Simulation summary

According to ωB97M-V//r2SCAN+rVV10, the reaction OH* + EtSH → SEt* + H2O (surface group's replacement) on α-cristobalite SiO2(101) terminated by 4.9 non-geminal single silanol groups per nm² (1.63 nm² cell) (remark: not checked against measurements) has a binding energy before reaction (negative if bound) of -0.60 eV, an E(separated products) − E(separated reactants) of 0.42 eV, an E(separated products, best site found) − E(separated reactants) of 0.34 eV, a reaction energy excluding product desorption (separated reactants to adsorbed products) of -0.11 eV and a desorption energy of the volatile product of 0.53 eV.